Calculated properties

Q: What does DFT (PBEsol) give for perovskite BaZrO3 with 4 Sn for Zr in 8 formula units (one quasi-random cell, stress-free, space group P2/m, pseudocubic axes a ≤ b ≤ c) (remark: the same calculation in r2SCAN+rVV10 missed its lab check; its symmetry isn't settled)?
A: The a-axis soft-mode frequency is 112 1/cm, the b-axis soft-mode frequency is 112 1/cm, the soft-mode frequency along the c axis is 113 1/cm, the soft-mode dielectric strength normalised to the sum over all polar phonons (E ∥ a) is 0.46, the soft-mode share of the b-axis lattice permittivity is 0.44 and the Δε_soft/ε_ion along c is 0.46.

Q: What does DD-PBE0 on HSE06 geometries give for the Ga–vacancy complex (Ga_Al–V_Al) in corundum (aluminium oxide) (charge -1, spin 1, about C1 symmetry, nucleus: Al with 6 O at 1.83 to 1.96 Å, 1.87 Å from the atom with the most spin)?
A: The e²qQ/h of ²⁷Al is -2.12 MHz and the net spin within the atom's Voronoi cell is -0.007 electrons.

Q: What does harmonic transition-state theory on rev-vdW-DF2 give for the reaction HfI4* + SiI3* → HfI3* + SiI4* on Si-terminated HfSi(210) (axes b < c < a) (remark: this method missed its lab check on barriers; an adsorbate has partly split; a pose with a barely broken bond is lower; close to its periodic image, so may depend on the cell's size; the barrier may be too low, as DFT didn't follow the whole path; a much lower path may exist)?
A: The log10 of the backward rate constant in site⁻¹ s⁻¹ at 300 °C and unit coverages is 3.9.

Q: What does DFT (r2SCAN) give for ZnO (space group P63mc) with 1.39% B occupancy of the Zn sites (5.9×10²⁰ B atoms per cm³) (periodic charge-neutral doping, pristine r2SCAN lattice constants, SOC not included) (remark: the same calculation in HSE06 missed its lab check)?
A: The EF − EV is 2.077 eV, the blue shift of the absorption edge is 0.932 eV, the conduction-electron optical mass m_opt is 0.398 m_0 and the bare plasma energy is 1.43 eV.

Q: What does binary-encounter-Bethe (BEB) theory on G0W0 levels//ωB97X-D3(BJ) give for gaseous BH2(PH3) (name: dihydrido(phosphine)boron) (remark: not checked against measurements)?
A: The total electron ionization cross section at 50 eV is 8.25 Å², the total electron ionization cross section at 70 eV is 8.27 Å², the total electron ionization cross section at 100 eV is 7.67 Å², the total electron ionization cross section at 200 eV is 5.66 Å², the total electron ionization cross section at 500 eV is 3.14 Å² and the total electron ionization cross section at 1000 eV is 1.86 Å².

Task: estimate the rev-vdW-DF2 result for the reaction CH3C(CH2)O* → CH3C(CH)O* + H* on W(110) (remark: this method missed its lab check).
Answer: forward activation barrier from the adsorbed reactant 0.41 eV

Q: What does r2SCAN on HSE06 geometries give for the Ca–Zn complex (Ca_Al–Zn_Al) in w-aluminum nitride (charge 0, spin 1, about C1 symmetry, nucleus: N with 3 Al at 1.90 to 1.94 Å and 1 Ca at 2.23 Å, with the most spin)?
A: The e²Qq/h (¹⁴N) is 4.53 MHz and the net spin within the atom's Voronoi cell is 0.678 electrons.

Task: estimate the DFT (PBEsol) result for a coherent periodic TiO2/SiO2 multilayer in the anatase structure with (100)-oriented layers (2 and 2 cation planes in turn, stress-free, space group P2/m, the ideal anatase cell's axes, single domain at 0 K and fixed strain) (remark: the same calculation in r2SCAN+rVV10 missed its lab check).
Answer: dielectric constant κ normal to the layers, averaged over the field range ±1 MV/cm 12.2, ΔP⊥ at an out-of-plane field of 1 MV/cm 0.99 μC cm⁻² and out-of-plane ESD at 1 MV/cm 0.49 J/cm³

Q: What does PBEsol on HSE06 geometries give for Au on Si's site next to Sb on Si's site in diamond cubic Si (Fd-3m) (charge +1, spin 1/2, about Cs symmetry, nucleus: Si with 4 Si at 2.35 to 2.37 Å, 7.81 Å from the atom with the most spin, mean of 2 alike) (remark: the ground state is unsure)?
A: The net spin within the atom's Voronoi cell is 0.017 electrons.

Task: estimate the hybrid DFT (HSE06) result for a Rh-on-Ga substitution in cubic gallium antimonide (chemical potentials referenced to the elemental phases) (remark: an unsure finite-size correction; a hybrid suits this metal reservoir poorly; not checked against measurements).
Answer: E_f(q = -1, EF = E_VBM) 1.58 eV

Task: estimate the RPBE//rev-vdW-DF2 result for the reaction MoH2(EtCp)2* → MoH2(cyclo[C(CH2CH2)CHCHCHCH])(EtCp)* + H* on Mo(110) precovered with 9.1 H per nm² (1.75 nm² cell) (remark: an adsorbate's ring lies on the surface, and has nearly left its metal).
Answer: forward activation barrier from the adsorbed reactant 1.27 eV

Q: What does PBEsol on HSE06 geometries give for the La–Nb complex (La_Zr–Nb_Zr) in monoclinic zirconium oxide (P2_1/c, #14) (charge -1, spin 1/2, about C1 symmetry, nucleus: Zr with 7 O at 2.06 to 2.27 Å, 3.4 Å from the atom with the most spin) (remark: hardly checked against measurements for such a metal; the isotropic part is numerically unsure by about 3 MHz; the isotropic part lacks core polarization)?
A: The isotropic hyperfine parameter a for zirconium-91 is -12.4 MHz.